Calculated properties

Within r²SCAN+rVV10, Ca2CuCd2P3 [No. 187] is found to have a ΔE_f of -0.7 eV per atom. Within DFT (r2SCAN), Sr3AlP3 [No. 64] is found to have a crystallographic density D_x of 3.39 g/cm³, an energy above the convex hull of competing phases of -42 meV per atom and an atomisation energy per atom of 3.99 eV per atom. Within DFT (r2SCAN), wurtzite BeSe [P63mc] is found to have an average volume per atom of 17 Å3/atom. Within DFT-PBE, the (100) facet of NaCl-type ThAs is found to have a surface energy of 0.8 J/m^2. Na2Sn2O3 [No. 26] was studied in DFT (r2SCAN), where its ΔE_f equals -1.5 eV per atom. A neutral V(O) center in BeCrO4 [No. 82] was studied in r²SCAN+U, where its change in net magnetic moment per vacancy equals 2 μ_B. Within VASP (PBEsol with hybrid band edges), Be-doped BP (10^18.2 cm⁻³) grown at 1100 °C with an anion share of 1 (remark: in holes, at the solubility limit) is found to have a log10 of the doping limit per cubic centimeter of 18.03. Within DFT (r2SCAN), the (001) facet of CsLaRh4Ge4 [No. 123] is found to have a surface energy of 0.3 J/m^2.